As substituting for Si paired with B substituting for Si in alpha-quartz silica [P3₂21] (charge 0) was studied in r2SCAN (remark: such values missed their lab check), where its initial-state O 1s binding-energy shift from the perfect crystal (one atom 2.9 Å from the defect's centre) equals 1.29 eV, its initial-state Si 2p binding-energy shift from the perfect crystal (one atom 3.2 Å from the defect's centre) equals -0.28 eV, its initial-state Si 2p binding-energy shift from the perfect crystal (one atom 3.6 Å from the defect's centre, the lower in value of 2 sorts there) equals -0.30 eV, its initial-state Si 2p binding-energy shift from the perfect crystal (one atom 3.6 Å from the defect's centre, the higher in value of 2 sorts there) equals 0.41 eV, its initial-state Si 2p binding-energy shift from the perfect crystal (one atom 3.9 Å from the defect's centre, the lower in value of 2 sorts there) equals -0.30 eV and its initial-state Si 2p binding-energy shift from the perfect crystal (one atom 3.9 Å from the defect's centre, the higher in value of 2 sorts there) equals 0.49 eV.

KTaO₃ with the perovskite structure ((001) film at -2% biaxial strain, space group P4mm, pseudocubic axes a ≤ b, single domain at 0 K and fixed strain) was studied in LDA (remark: the same calculation in r2SCAN+rVV10 missed its lab check; the cell is polar, so this may be a frozen ferroelectric's response; the soft mode is very sensitive to the pseudopotentials), where its mean static permittivity equals 44.5, its static permittivity normal to the film equals 36.1, its static permittivity along a equals 48.7, its static permittivity along b equals 48.7 and its static permittivity along c equals 36.1.

gaseous HfH3 (name: hafnium trihydride) was studied in ωB97X-D3(BJ), where its Hirshfeld charge on the Hf atom equals 0.61 e, its Hirshfeld charge on each H atom equals -0.20 e, its Hirshfeld spin population on the Hf atom equals 0.97 and its Hirshfeld spin population on each H atom equals 0.01.

Within PBE0-D3(BJ)//ωB97X-D3(BJ), H⁻ production by DEA to gas-phase Rh(O)H₂ with Rh(O)H as the neutral fragment (remark: not checked against measurements) is found to have a thermochemical threshold energy at 0 K of 1.81 eV.

Within harmonic transition-state theory on RPBE//rev-vdW-DF2, loss of one H atom from adsorbed H₂O to the surface, forming OH* and H*, on Al-terminated CuAl₂(001) (θ phase) is found to have a log10 of the forward rate constant in s⁻¹ (200 °C) of 10.1, a log10 of the forward rate constant in s⁻¹ (300 °C) of 10.6, a log10 of the forward rate constant in s⁻¹ (400 °C) of 10.9, a log10 of the backward rate constant in s⁻¹ (300 °C, per site at unit coverages) of 2.6 and a log10 of the reaction probability per collision from the gas (300 °C) of -2.8.

Sb on As's site at the coherent twin boundary on (111) in InAs [F-43m] (a rotation twin, charge 0) was studied in r2SCAN (remark: not checked against measurements), where its segregation energy (on the site nearest the fault plane, negative if bound) equals -0.005 eV and its change in the fault energy per 1% of sites (estimated for a dilute random solution) equals 0.0 mJ/m².

The reaction Co* + Cl* + HCOOH(g) → Co(HCOO)* + HCl(g) at a top Co atom (originally bonded to 5 Cl) on CoCl₂ (101̄4) (1.49 nm² cell) was studied in RPBE//r2SCAN+rVV10 (remark: not checked against measurements), where its reaction energy of the ligand's uptake equals 0.54 eV.

Ge-doped m-Hf₀.₅Zr₀.₅O₂ (P21/c), 6.25 cat% Ge (clamped to the polar phase's (001) plane at +2% biaxial strain, in its own lowest orientation, one quasi-random Hf15Zr15Ge2O64 cell) was studied in PBEsol (remark: not checked against measurements), where its energy relative to the polar Pca21 film equals -76.9 meV per formula unit.

Within HSE06 on r2SCAN geometries, an O atom (bonded to 3 In and 1 Zn at 2.05 to 2.21 Å) in InGaZnO₄ in the amorphous phase (defect-free, quenched sample 5) (remark: such values missed their lab check; a learned potential made the glass) is found to have a quadrupole coupling C_Q of ¹⁷O of 1.95 MHz.

TS2 for cleavage of the Ta–O bond of the Ta₂O₅ model cluster TaO(OH)₂-OTaO(OH)₂ by HF in water (3 further explicit waters, etchant at 1 mol/L, a path on which the metal first binds the new group; at this point: 2 H transfers) was studied in B3LYP-D4/C-PCM, where its Ta-O distance (bond to the leaving group) equals 2.014 Å and its magnitude of the imaginary frequency equals 456 cm-1.

the reaction CH3N(CH)CH2CN(CH3)CH3* → CH3N(CH)CH2CN(CH2)CH3* + H* on Co(0001) was studied in harmonic transition-state theory on optB88-vdW//rev-vdW-DF2 (remark: the same calculation in rev-vdW-DF2 missed its lab check on barriers), where its log10 of the forward rate constant in s⁻¹ (200 °C) equals 4.3, its log10 of the forward rate constant in s⁻¹ (300 °C) equals 5.8, its log10 of the forward rate constant in s⁻¹ (400 °C) equals 6.9 and its log10 of the backward rate constant in s⁻¹ (300 °C, per site at unit coverages) equals 5.5.

Nb5N6 [P63/mcm] (r2SCAN structure) was studied in PBEsol + Boltzmann transport with a constant mean free path (remark: not checked against measurements), where its transverse orbital magnetoresistance Δρ/ρ (averaged over three axes, with field times mean free path at 100 T nm) equals 2.3 %, its transverse orbital magnetoresistance Δρ/ρ (averaged over three axes, with field times mean free path at 1000 T nm) equals 42 %, its longitudinal orbital magnetoresistance Δρ/ρ (averaged over three axes, with field times mean free path at 100 T nm) equals 0.92 % and its longitudinal orbital magnetoresistance Δρ/ρ (averaged over three axes, with field times mean free path at 1000 T nm) equals 16 %.

Within r2SCAN ΔSCF on r2SCAN+rVV10 geometries, an F atom (bonded to W, and to Al of the surface; F-W 2.07 Å, F-surface Al 1.86 Å; one of 2 alike) of intact adsorbed WF6 on bare, unpassivated (110) NiAl (coverage 1.08 per nm²) (remark: its lab check passed, but had no case like this; partly dissociated, with a bond stretched by over 18%; may be in another magnetic state; at best metastable, as a reacted form is lower) is found to have a core-level F 1s binding energy (from the Fermi level, calibrated to one measured line) of 685.15 eV.

One He atom in amorphous Al2SiO5 (at one cell's lowest site, centred 2.62 Å from the nearest atom of the undisturbed glass, closest contact He to O 2.64 Å) was studied in PBE0-D3(BJ) on r2SCAN+rVV10 geometries (remark: not checked against measurements; a learned potential made the glass), where its solution energy (from the free gas, negative if bound) equals 0.02 eV.

Within optB88-vdW//rev-vdW-DF2, the reaction Al(hfac)(CH3)2* → Al(CH3)2* + hfac* on Ru(0001) (hfac: hexafluoroacetylacetonate) (remark: this method puts whole depositions too far uphill) is found to have a reaction energy (each species adsorbed separately) of 0.90 eV.

the process SiH₂(CH₃)(SiH₂OH) + H₂O → SiH₃(CH₃) + SiH₂(OH)₂ in the aqueous phase (undissociated molecules at 1 mol/L in pure water, no explicit solvent) was studied in DLPNO-CCSD(T)/CBS//B3LYP-D4 plus ωB97M-V/SMD solvation (remark: checked against only a few measurements), where its Gibbs energy of reaction at 25 °C equals -117.5 kJ/mol.

Within r2SCAN ΔSCF on r2SCAN+rVV10 geometries, a Cl atom (in ClZn; bonded to Zn) of reacted ZnCl2 (split into ClZn (on Cu) and Cl (on Cu)) on bare Cu(111) (coverage 1.14 per nm²) (remark: not checked against measurements; other products may be lower) is found to have an initial-state part of the Cl 2p3/2 shift (relative to Cl bonded to Zn in gaseous ZnCl2, after adding the adsorbate-free surface's work function) of -1.35 eV.

Within HSE06 on r2SCAN+rVV10 geometries, a free-standing (001) film of 4 cation layers cut from monoclinic (P21/c) Hf0.5Zr0.5O2 (Hf and Zr in alternate planes, with 2 H2O taken up on each face per 27 Å² cell) (remark: not checked against measurements) is found to have an energy relative to the bulk monoclinic (P21/c) phase and free H2O at 0 K of 10.2 meV per cation and an energy of the crystal that it was cut from relative to the bulk monoclinic (P21/c) phase of 0.1 meV per cation.

A surface Mo atom (bonded to O and 10 Mo, and to N of the adsorbate; 0.9 Å below the adsorbate-free surface's top heavy atom) beside intact adsorbed HfCp(NMe2)3 on Mo(110) slab with a p(2×1) array of O adatoms in threefold-coordinated hollows (½ monolayer) (coverage 0.89 per nm²) was studied in r2SCAN ΔSCF on r2SCAN+rVV10 geometries (remark: its lab check passed, but had no case like this; at best metastable, as a reacted form is lower), where its core-level Mo 3d5/2 binding energy (from the Fermi level, calibrated to one measured line) equals 228.14 eV, its core-level Mo 3d5/2 binding-energy shift (relative to the substrate's own line) equals 0.25 eV, its initial-state part of the Mo 3d5/2 shift (relative to the substrate's own line) equals 0.43 eV and its final-state (screening) part of the Mo 3d5/2 shift (relative to the substrate's own line) equals -0.18 eV.

an extra O atom in amorphous Ti42Si8N50 (in one cell, at the highest saddle of the easiest endless path, with nearby atoms Si 1.72, Ti 2.15, Ti 2.19, Ti 2.71 Å away) was studied in r2SCAN (remark: a learned potential made the glass), where its Bader charge of O equals -1.43 e, its rough partial volume of O equals -5.5 Å³ and its largest displacement of a host atom (one of N) equals 0.75 Å.

Within r2SCAN, Si [Fd-3m] (in tension along [110], other stresses relaxed) is found to have a distance between the Si-Si neighbours that the load stretches most (at 27.5% tensile strain) of 2.624 Å, a distance between the Si-Si neighbours that the load stretches most (at 30% tensile strain) of 2.649 Å, a distance between the Si-Si neighbours that the load stretches most (at 31.2% tensile strain) of 2.663 Å and a distance between the Si-Si neighbours that the load stretches most (at 32.5% tensile strain) of 2.649 Å.

gas-phase PFBr fragmenting into PF and atomic bromine was studied in ωB97M-V//ωB97X-D3(BJ) (remark: not checked against measurements), where its bond dissociation energy at 0 K equals 2.86 eV.

Within ωB97M-V//ωB97X-D3(BJ), electron-impact ion-pair formation from gas-phase RuFCl₃ giving RuCl₃⁺ and F⁻ (remark: not checked against measurements; a ground state's spin is unsure) is found to have a thermochemical threshold energy at 0 K of 9.60 eV.

antipolar o-HfO₂ (Pbca) doped with 3.12 cat.% Nb and with N on 1.56% of the anion sites (stress-free, one quasi-random Hf31NbO63N cell) was studied in r2SCAN+rVV10, where its volume per cation site equals 32.83 Å³.